Computed values

Compound; Space group; System; Functional; Remark; Result
monoclinic Pt3Ni5Si8; #8; neutral Si-on-Ni antisite (Si_Ni) (site 2 of 4), 32 atoms per supercell, pure elements as reference; r2SCAN meta-GGA; doubtful: it includes the strain energy of another functional's geometry; energy of formation 2.52 eV
Ti4Ni4PtGeSi2; Pm; -; DFT (PBE); -; V/N 13.9 Å^3/atom